TASK run on a stack of pseudomorphic In0.5Ga0.5P on GaAs(001), interface 2 (remark: the alloy is an ordered stand-in; the same calculation in HSE06 missed its lab check) finished: valence band offset (VBM of GaAs less that of In0.5Ga0.5P) = 0.33 eV
DFT-r2SCAN run on stack of monoclinic HfO2(001) on amorphous SiO2, interface 2 (remark: one small model of the interface; the same calculation in HSE06 missed its lab check) finished: valence band offset (VBM of monoclinic HfO2 less that of amorphous SiO2) = 0.50 eV, conduction band offset (CBM of amorphous SiO2 less that of monoclinic HfO2) = 1.28 eV
DFT-r2SCAN run on amorphous Al2O3 layer deposited on amorphous InGaZn4O7, interface 2 (remark: one small model of the interface; the same calculation in HSE06 missed its lab check) finished: VB offset (positive when the VBM of a-InGaZn4O7 lies above that of a-Al2O3) = 0.14 eV, conduction band offset (CBO) of amorphous Al2O3 relative to amorphous InGaZn4O7, positive if the Al2O3 CBM is higher = 2.91 eV
DFT-HSE06 run on Al2O3 on Ge(001), interface 2, the lower (001) face of Ge against Al2O3 (remark: one small model of the interface; this method missed its lab check) finished: valence band offset, E_VBM(Ge) − E_VBM(a-Al2O3) = 2.26 eV, E_CBM(a-Al2O3) − E_CBM(Ge) = 2.52 eV
DFT-r2SCAN run on Hf0.5Zr0.5O2 on Si(001) with a SiO2 interlayer, interface 3, the second interface of SiO2 with Hf0.5Zr0.5O2 (remark: one small model of the interface; the same calculation in HSE06 missed its lab check) finished: VB offset (positive when the VBM of a-SiO2 lies above that of a-Hf0.5Zr0.5O2) = -0.47 eV, conduction band offset (CBO) of amorphous Hf0.5Zr0.5O2 relative to amorphous SiO2, positive if the Hf0.5Zr0.5O2 CBM is higher = -1.67 eV
rev-vdW-DF2 run on monolayer GaSe-type AlS on a polar monolayer of CuInP2S6, √3×√3 on 1×1 cells, rotated by 30°, the polar layer strained to fit, the polar layer's dipole away from GaSe-type AlS, which lies on its side without the Cu (remark: not checked against measurements) finished: valence band offset (GaSe-type AlS's edge minus the polar layer's) = 0.131 eV, valence band edge of GaSe-type AlS relative to the vacuum below the polar layer = -5.945 eV, conduction band offset (GaSe-type AlS's edge minus the polar layer's) = 0.701 eV, conduction band edge of GaSe-type AlS relative to the vacuum below the polar layer = -3.866 eV
HISS run on amorphous La2O3 layer deposited on amorphous SiO2, interface 2 (remark: one small model of the interface; the same calculation in HSE06 missed its lab check) finished: VB offset (positive when the VBM of a-La2O3 lies above that of a-SiO2) = 2.46 eV, conduction band offset (CBO) of amorphous SiO2 relative to amorphous La2O3, positive if the SiO2 CBM is higher = 0.73 eV
DFT-r2SCAN run on stack of Si3N4 on the polar faces of GaN, interface 1, the Ga face, (0001), of GaN against Si3N4 (remark: one small model of the interface; the same calculation in HSE06 missed its lab check) finished: VBO (VBM of GaN minus VBM of amorphous Si3N4) = -0.59 eV, CBO, CBM of a-Si3N4 minus CBM of GaN = 1.78 eV
HISS run on a stack of ZrO2/SiO2 on Si(001), interface 3, the second interface of SiO2 with ZrO2 (remark: one small model of the interface; the same calculation in HSE06 missed its lab check) finished: VB offset (positive when the VBM of a-SiO2 lies above that of a-ZrO2) = -0.66 eV, conduction band offset (CBO) of amorphous ZrO2 relative to amorphous SiO2, positive if the ZrO2 CBM is higher = -2.03 eV
TASK run on stack of SiO2 on Si(111) (model 2), interface 2 (remark: one small model of the interface; the same calculation in HSE06 missed its lab check) finished: valence band offset, E_VBM(Si) − E_VBM(a-SiO2) = 3.38 eV, E_CBM(a-SiO2) − E_CBM(Si) = 4.11 eV
optB86b-vdW run on monolayer of PtSe2 atop a polar Ga2S3 monolayer isostructural with α-In2Se3, 1×1 on 1×1 cells, the polar layer strained to fit, the polar layer's dipole away from PtSe2, which lies on its sixfold side (remark: not checked against measurements) finished: valence band offset (VBO) of PtSe2 measured upward from the polar layer's valence band edge = 1.331 eV, valence band maximum of PtSe2 relative to the vacuum level below the polar layer = -4.471 eV
TASK run on stack of Al2O3 on 4H-SiC(0001), interface 2, the C face, (000-1), of 4H-SiC against Al2O3 (remark: one small model of the interface; the same calculation in HSE06 missed its lab check) finished: valence band offset (VBM of 4H-SiC less that of amorphous Al2O3) = 2.26 eV, conduction band offset (CBM of amorphous Al2O3 less that of 4H-SiC) = 0.90 eV
TASK run on a stack of SiO2 on the polar faces of 4H-SiC, interface 1, the Si face, (0001), of 4H-SiC against SiO2 (remark: one small model of the interface; the same calculation in HSE06 missed its lab check) finished: valence band offset (VBM of 4H-SiC less that of amorphous SiO2) = 2.03 eV, conduction band offset (CBM of amorphous SiO2 less that of 4H-SiC) = 3.51 eV
r²SCAN+rVV10 run on monolayer HfS2 supported by a polar CuInP2S6 monolayer, √3×√3 on 1×1 cells, rotated by 30°, the polar layer strained to fit, the polar layer's dipole away from HfS2, which lies on its side without the Cu (remark: not checked against measurements) finished: valence band offset (VBO) of HfS2 measured upward from the polar layer's valence band edge = -0.063 eV, valence band maximum of HfS2 relative to the vacuum level below the polar layer = -6.210 eV, CBO (HfS2 CBM minus polar-layer CBM) = -0.182 eV, conduction band edge Ec of HfS2 with respect to the vacuum level beneath the polar layer = -4.595 eV
r²SCAN+rVV10 run on monolayer WS2 supported by a polar CuBiP2S6 monolayer, 2×2 on 1×1 cells, the polar layer strained to fit, the polar layer's dipole away from WS2, which lies on its side without the Cu (remark: not checked against measurements) finished: valence band offset (VBO) of WS2 measured upward from the polar layer's valence band edge = 0.563 eV, valence band maximum of WS2 relative to the vacuum level below the polar layer = -5.566 eV, CBO (WS2 CBM minus polar-layer CBM) = 0.180 eV, conduction band edge Ec of WS2 with respect to the vacuum level beneath the polar layer = -3.679 eV
HISS run on stack of amorphous SiO2 on β-Ga2O3(001), interface 2 (remark: one small model of the interface; the same calculation in HSE06 missed its lab check) finished: valence band offset (VBM of β-Ga2O3 less that of amorphous SiO2) = -0.08 eV, conduction band offset (CBM of amorphous SiO2 less that of β-Ga2O3) = 3.27 eV